First-principles data

InGaAl2P2Sb2 (P2) was studied in r²SCAN (remark: doubtful), where its CBM effective mass equals 0.15 m₀.
Sc4As3S (Cmmm) was studied in PBEsol (remark: without LO-TO splitting), where its highest-frequency Γ mode without LO–TO splitting equals 287 cm^-1.